Simulation summary

According to r²SCAN, an O atom (bonded to 2 Ga and 1 Zn; 3.17 Å from the defect) (the lower in shift of 2 such) at an O vacancy (charge +2; the missing O was bonded to 1 In and 2 Ga; nearest metals In at 2.3 Å, Ga at 2.5 Å, Zn at 2.9 Å, Ga at 3.1 Å and Ga at 3.5 Å) in amorphous InGaZnO4 of low density (5.53 g/cm³) (remark: not checked against measurements; a learned potential made the glass; without the cell's charged background, about 0.2 eV higher per unit of positive charge; with the core hole its sign may differ) has an initial-state O 1s binding-energy shift (relative to its element's mean in the defect-free film) of 0.14 eV and an initial-state O 1s binding-energy shift (relative to the same atom without the defect) of -0.04 eV.